Q: What does rVV10 give for n-decane (C10H22) (external pressure of 0.5 GPa)?
A: The calculated smallest direct gap is 6.605 eV.

Task: estimate the DFT (PBEsol) result for chromium iron boride (CrFeB2) in Cmcm.
Answer: calculated band gap 0.00 eV

Q: What does r2SCAN meta-GGA give for intermetallic La4RhAg2In in R-3m?
A: The calculated band gap is 0.00 eV.

Task: estimate the HSE06 hybrid DFT result for C2 Ga4 S1 Se1 in I-4.
Answer: volume 16.4 Å³/atom

Q: What does HSE06 hybrid DFT give for intermetallic TiRh7 in Fm-3m (remark: doubtful: the k-mesh, or the interpolation on it, may be too coarse)?
A: The density of states within about 0.2 eV of the Fermi level is 0.816 states/eV per atom.

Task: estimate the SCAN0 result for RbCrSe2 in R-3m (spins parallel).
Answer: net moment 0.75 μB/atom

Task: estimate the r2SCAN+D3(BJ) result for S1 Se7 Ti2 V2 in P3m1.
Answer: lattice constant a 3.388 Å, lattice constant c 25.25 Å, density 5.175 g/cm³ and mean distance to the nearest neighbour 2.507 Å

Task: estimate the GFN1-xTB (tight binding) result for C1 Ge1 Si1 in Ima2 (external pressure of 6 GPa) (remark: doubtful: it relaxed to a cell whose proportions differ from the given one's by over 8%).
Answer: volume 13.7 Å³/atom

Q: What does r2SCAN meta-GGA give for lanthanum vanadium oxide (LaVO3) in Imma (lattice fixed to that of LaCrO3)?
A: The mean distance to the nearest neighbour is 2.054 Å and the mean distance from the V site to its 6 nearest neighbours is 1.973 Å.

Task: estimate the r2SCAN meta-GGA result for PbHg2ZnS4 in R3m.
Answer: energy of formation -0.40 eV/atom

Task: estimate the SevenNet-l3i5 (machine-learned potential) result for copper tin antimonide (CuSnSb2) in I-42d ((001) biaxial strain, ε = -1.5%).
Answer: energy relative to the unstrained cell 1.611 meV/atom and mean in-plane stress, positive in tension -0.583 GPa

Q: What does HSE06+D3 give for CFN in Imm2 (at 1 GPa)?
A: The volume is 15.3 Å³/atom.